## δ-Ni₂Si(100) (axes b < a < c), Ni-terminated: cyclo[C(CH₂CH₃)(SiCl₃)CHCHCHCH]* → cyclo[C(CH₂CH₃)(SiCl₂)CHCHCHCH]* + Cl*
RPBE//rev-vdW-DF2 results
activation energy from the adsorbed reactant: 1.03 eV
transition-state energy relative to the gas-phase reactant: 0.64 eV

## GaN, Kᵢ migration, path: the lowest for long-range travel within one plane, charge +1
DFT-HSE06 results
remark: not checked against measurements
diffusion barrier: 0.51 eV
migration volume (positive if pressure raises the barrier): -0.2 Å3
rate of change of the diffusion barrier with equibiaxial tensile strain in the (001) plane: -112 meV/%
minimum strain derivative of the migration barrier over orientations, uniaxial stress along [100] (tensile strain positive): -42 meV/%
(∂Em/∂ε)_max over orientations, uniaxial stress along [100], tension positive: -30 meV/%

## N_O in a-InGaZnO₄, at an O site originally bonded to Ga at 1.92 Å, Zn at 2.00 Å, Ga at 2.11 Å, In at 2.25 Å, Fermi level at the conduction band minimum, against ½N2 and ½O2
DD-PBE0 results
remark: a learned potential made the glass; not checked against measurements, and a related check on crystals missed; one site in one model
ΔEf (charge +1): 6.18 eV
ΔEf (charge -1): 3.34 eV

## wurtzite Al₀.₇₅Sc₀.₂₅N alloyed with La at 12.5% of the cation sites, no applied stress, one quasirandom Al₃₀Sc₁₂La₆N₄₈ supercell, single-domain homogeneous reversal by way of the h-BN-type structure
DFT-r2SCAN results
remark: the same calculation in r2SCAN+rVV10 missed its lab check; real films switch at far lower fields
intrinsic Ec from the steepest slope of the path (forward): 23.3 MV/cm
intrinsic Ec from the steepest slope of the path (backward): 26.7 MV/cm